HSE06 run on an O vacancy with added F near the interface of orthorhombic Hf0.5Zr0.5O2(100) on amorphous Al2O3, 0.7 Å into the amorphous Al2O3 from interface 1 (remark: one site in one model; shallow levels aren't counted) finished: stable charge across the gap of orthorhombic Hf0.5Zr0.5O2 = 1 e